{"formula": "TiVCl6", "sg": "C2/m", "xc": "optPBE-vdW", "largest local spin magnetic moment μ_spin [Bohr magnetons]": 2.174}
{"formula": "HfZrTaTiO8", "sg": "P2", "xc": "r²SCAN", "largest local spin magnetic moment μ_spin [Bohr magnetons]": 0.823, "excess enthalpy over a mechanical mixture of C222 Hf2TaTiO8 and C222 Zr2TaTiO8 [meV atom⁻¹]": 0.659}